Simulation summary

1. InZnAgTi (P4mm), Cd(In), 1 out of 8: DFT-r2SCAN unit-cell parameter a 2.990 Å, unit-cell parameter c 7.732 Å, mean dopant–neighbour distance over the 12 closest atoms 2.994 Å, ΔV_atom/V_atom -0.264 %
2. AlNdH6 (R-3m), (11-20) surface, 15.7 Å thick: DFT-PBEsol (remark: doubtful) EA 4.49 eV
3. W2HfC2 (R-3m), W(Hf)^{0}, calculated in a cell of 35 atoms: MS2 DOS within ~0.4 eV of E_F 0.432 states/eV per atom
4. In2Ga2P3As (Fmm2): DFT-HSE06 calculated maximum gap around the Fermi energy 1.437 eV, calculated highest occupied to lowest unoccupied eigenvalue gap 1.437 eV